r2SCAN meta-GGA gives SmCd2 (space group P6/mmm) a width of hyperbolic range of 0.00 eV and a mean interband ε2 from 800 to 2500 nm of 23.
r2SCAN+rVV10 gives C18H13Br (space group P-1) an energy above hull of 161 meV/atom, a cohesive energy of 5.31 eV/atom and a density of 1.57 g/cm³.
r2SCAN meta-GGA predicts that PdPt14Sb (space group Cmmm) has a width of hyperbolic range of 0.00 eV and a mean interband ε2 from 800 to 2500 nm of 51.
r2SCAN meta-GGA predicts that ScNi3Cu2 (space group P6/mmm) has a quadrupole coupling size (Ni) of 14.5 MHz, a highest NQR line (Ni) of 7.37 MHz, a field gradient Vzz (Cu) of -4.92 ×10²¹ V/m², a field gradient's asymmetry (Cu) of 0.00, a quadrupole coupling size (Cu) of 26.2 MHz and a highest NQR line (Cu) of 13.1 MHz.